Calculated properties

Formula & Case & Method & Remark & Result \\
\hline
interstitial O near the interface of amorphous Al2O3 on amorphous SiO2 & 4.7 Å into the amorphous Al2O3 from interface 1, bonded to 2 Al + 1 O at charge +1, bonded to 3 Al at charge -2 & DFT (r2SCAN) & one site in one model; the glass itself may hold the carrier; includes a wider rearrangement of the stack; the defect moves or rebonds away from this site; not converged with the cell's size; its depth differs with its charge; the same calculation in HSE06 missed its lab check & trap energy E$_T$ − E$_V$ for the 0/-2 transition, with respect to the a-Al$_2$O$_3$ valence band 0.97 eV \\
Mo on Al's site near the interface of amorphous Al2O3 on monolayer MoS2 & 2.3 Å into the amorphous Al2O3 from interface 1, at a site bonded to 4 O & HSE06+D3(BJ) & one site in one model; includes a wider rearrangement of the stack; not converged with the cell's size; this method missed its lab check & trap energy E$_T$ − E$_V$ for the +2/+1 transition, with respect to the a-Al$_2$O$_3$ valence band 1.64 eV; thermodynamic transition level (+2/+1), energy below the conduction band minimum of amorphous Al$_2$O$_3$ 3.80 eV \\